Computed values

According to r2SCAN, a neutral S vacancy in Ba2Cu2Cd2S5 (C2/m) (S-rich) has a defect formation energy of 2.46 eV. According to r2SCAN, AgGe₂Si₂₁O₄₈ (P1) (remark: the magnetic order is undecided) has a net moment of 0.04 μB/atom. At the derived from a search for surface states (r²SCAN) level, BaTe₂O₆ (Cmcm) shows a share of the crystal's semilocal gap that the face keeps of 100 %. According to r²SCAN+rVV10, the (001) surface plane of AlTi₃B₄ (Pmmm) has a surface energy of 2.05 J/m2. According to r2SCAN, the (101̄4) surface plane of TaZrC₂ (R3̄m) has an adsorption energy of O by r2SCAN of -0.045 eV. At the r2SCAN level, Ge₃₂NSe₃₁ (Pm3̄m) shows an energy of formation of -0.09 eV/atom. According to r2SCAN, the (100) surface of LiSr3Pd (Pnma) has a work function of 2.66 eV. According to B3LYP, Sc₂Pt₂O₇ (Fd3̄m) has a net moment of 0.00 μB/atom. According to r2SCAN, GdMnO3 (Pnma) has a bulk modulus of 164 GPa. Measurements on it find a bulk modulus of 190 GPa (orthorhombic distorted perovskite, powder, 298 K, Birch-Murnaghan fit, synchrotron high-pressure XRD). At the HSE06 level, Zr₈CrGe₇O₃₂ (I4̄) shows a density of 6.00 g/cm³ and an energy above competing phases of 13 meV/atom. According to r2SCAN, SnBi₁₂O₂₀ (I23) has a density of 9.06 g/cm³, an energy above competing phases of 16 meV/atom and a cohesive energy of 3.98 eV/atom. According to HSE06 with spin-orbit coupling where it matters, averaged at 300 K, over all directions, Ag₂GeS₃ (Cmc2₁) has a mean hole mass in HSE06 of 1.18 mₑ. At the r²SCAN+U level, Mn5Si4O14 (P-1) shows a density of 3.48 g/cm³ and an energy above competing phases of 60 meV/atom. According to PBEsol, V₁₆InBi₁₅O₆₄ (I4̄m2) has an energy of formation of -2.01 eV/atom. According to r2SCAN, a neutral Au vacancy in BaAu (Pnma) (Au-rich) has a defect formation energy of 1.57 eV. At the r2SCAN level, interstitial He in Ba2Ta8O11 (I4/mmm) shows a binding energy of one added He atom of -1.42 eV, a volume that one added He atom takes up of 3.8 Å³ and a change of the cell's net moment with one He atom added of 0.00 μB. According to r2SCAN, the (331) surface plane of full-Heusler VFe₂Si has a work function of 4.08 eV. According to r2SCAN, Zr3N (P63/mmc) has a density of 6.57 g/cm³, an energy above competing phases of 75 meV/atom, a cohesive energy of 6.43 eV/atom and a states at Fermi level of 0.87 per eV per atom. According to band alignment in G0W0 (on r²SCAN's bands), the (110) surface plane of GaNaTe₂ (I4/mcm) (remark: about 0.6 eV less on a face of like energy) has a limiting margin for splitting neutral water by G0W0 at the most stable face of -0.51 eV. According to r2SCAN, the (001) surface plane of AlTa₃C (Cmcm) has a surface energy of 2.56 J/m2. According to r2SCAN, a dilute Nb solute in Ta24NbW7 (Fmmm) (remark: with the Nb on Ta) has a heat of solution of the dopant of 0.01 eV, a heat of solution of the dopant at saturation of 0.01 eV, a change of volume by one atom of the dopant of -0.2 Å³ and a binding energy of the dopant with a vacancy of 0.03 eV. According to r2SCAN, the (101̄1) surface plane of Al₃AuHf₂ (R3̄m) has a surface energy of 1.77 J/m2. According to r²SCAN+rVV10, Pb₂BaAs₂ (R3̄m) has a shear modulus of 23 GPa and a Young's modulus of 57 GPa. According to r²SCAN+D4, Zn2TeI3 (P21/c) has a density of 4.99 g/cm³ and an energy above competing phases of 28 meV/atom. According to the study of adsorption in HSE06+D4 (starting from r²SCAN's structures), the (0001) surface plane of Be₂Pt₃ (P3̄m1) has an adsorption energy of H by HSE06+D4 of -0.56 eV, an adsorption energy of CO by HSE06+D4 of -1.68 eV and an adsorption energy of H less that of CO by HSE06+D4 of 1.12 eV. According to r²SCAN+rVV10, InKRb₂Cl₆ (Fm3̄m) has a net moment of 0.00 μB/atom. At the r²SCAN+rVV10 level, BaCuScSe3 (Cmcm) shows an energy of formation of -1.75 eV/atom. At the r2SCAN level, TiCuGa2 (P4/mmm) shows a volume of 14.2 Å³/atom. According to r²SCAN+rVV10, the (103) surface of Zn4Te3Se (I-42m) has a surface energy of 0.62 J/m2. At the r²SCAN+rVV10 level, the (100) surface plane of rock-salt lead telluride (Fm3̄m) (atoms: as cut) shows a semilocal ionisation energy of 4.66 eV and a semilocal electron affinity of 3.65 eV. When PbTe (Fm-3m) is measured, the ionisation energy is 5 eV (sum of gap and electron affinity) and the electron affinity is 4.6 eV. At the r²SCAN+rVV10 level, NaGe₃Te₄ (Cmmm) shows a density of 5.86 g/cm³, an energy above competing phases of 84 meV/atom, a cohesive energy of 3.12 eV/atom and a states at Fermi level of 0.41 per eV per atom. At the r2SCAN level, alpha-VBiPbO₅ shows a volume of 16.2 Å³/atom.